Calculated properties

| crystal | space group | case | method | ionization energy [eV] |
|---|---|---|---|---|
| AlGaInN3 (001) | No. 4 | 14.6 Å thin film | DFT (LDA) | 6.35 |